Simulation summary

amorphous Al$_2$O$_3$ sandwiched between Mo(110) electrodes with 6.2 additional O atoms/nm², Mg on Al's site (2.5 Å into the amorphous Al2O3 from the electrode's outer plane; nearest its centre are Mg at 0.0 Å, O at 1.9 Å and O at 2.0 Å) in a stack by PBEsol on r2SCAN geometries (remark: atoms' shifts narrowly missed their lab check; one small model of the interface; the stack has a lower, rebuilt form) -> initial-state Mo 3d binding-energy shift caused by the defect (one atom 3.0 Å from the defect's centre) 0.00 eV, initial-state Al 2p binding-energy shift caused by the defect (one atom 3.1 Å from the defect's centre, the lower in value of 2 sorts there) -0.51 eV, initial-state Al 2p binding-energy shift caused by the defect (one atom 3.1 Å from the defect's centre, the higher in value of 2 sorts there) -0.36 eV, initial-state Mo 3d binding-energy shift caused by the defect (mean over 2 atoms 3.2 Å from the defect's centre) 0.03 eV, initial-state O 1s binding-energy shift caused by the defect (one atom 3.2 Å from the defect's centre) -0.20 eV, initial-state Al 2p binding-energy shift caused by the defect (one atom 3.2 Å from the defect's centre) -0.20 eV
amorphous Si$_3$N$_4$ with surface densities of 4.3 NH$_2$ and 4.3 NH per nm², reaction [C2H3O2]* + HfI4 → I* + [C2H3O2]HfI3 at a full inhibitor layer of acetic acid (bound by AcOH + NH2* → C2H3O2* + NH3; 4.3 per nm²), less one molecule per cell,, supercell area 1.16 nm², p$_{gas}$ = 10 Pa by transition-state theory on optB88-vdW//r2SCAN+rVV10 (remark: not checked against measurements; its edge-sharing tetrahedra may be unusually reactive; one patch of a glass that a learned potential made; the slab has a lower form; with estimated vibrations) -> log10 of the rate constant of the reaction from the adsorbed state in s⁻¹ (250 °C) -10.3